Calculated properties

compound; symmetry; functional; result
orthorhombic CrSnTe4; Imma; r2SCAN+rVV10; "per-atom electron population of the occupied Cr(3d) states 4.9; band center ε_3d − E_F of occupied Cr states -1.92 eV; per-atom electron population of the occupied Sn(5s) states 1.5; band center ε_5s − E_F of occupied Sn states -7.41 eV; per-atom electron population of the occupied Sn(5p) states 2.3; per-atom electron population of the occupied Te(5s) states 1.8"
monoclinic Hf5ZrN4; C2/m; r2SCAN meta-GGA; "per-atom electron population of the occupied Hf(5d) states 2.7; band center ε_5d − E_F of occupied Hf states -2.84 eV; per-atom electron population of the occupied Zr(4d) states 2.5; band center ε_4d − E_F of occupied Zr states -4.13 eV; per-atom electron population of the occupied N(2p) states 4.1; band center ε_2p − E_F of occupied N states -5.52 eV"